Simulation summary

HSE06 hybrid DFT gives $\mathrm{N_{O}}$ in cuprite (Cu$_2$O) (lowest-energy structure taken separately for each charge) (remark: the supercell may bias an open shell's anisotropy; a charge isn't stable at this strain; not checked against measurements) a charge transition level ε(+1/0) relative to the VBM at +2% biaxial strain in the (001) plane, most favorable defect orientation of -0.072 eV.

HSE06 hybrid DFT gives the $\mathrm{V_{Mg}}$–$\mathrm{Li_{Mg}}$ pair in MgO (lowest-energy structure taken separately for each charge) (remark: the pair may not be bound; the supercell may bias an open shell's anisotropy; a charge isn't stable at this strain; not checked against measurements) a charge transition level ε(-1/-2) relative to the VBM at +2% biaxial strain in the (001) plane, most favorable defect orientation of 1.208 eV.

HSE06 hybrid DFT gives the $\mathrm{H_{i}}$–$\mathrm{C_{O}}$ pair in c-In$_2$O$_3$ (lowest-energy structure taken separately for each charge) (remark: a charge isn't stable at this strain; not checked against measurements) a charge transition level ε(+1/-1) relative to the VBM at +2% biaxial strain in the (001) plane, most favorable defect orientation of 2.521 eV.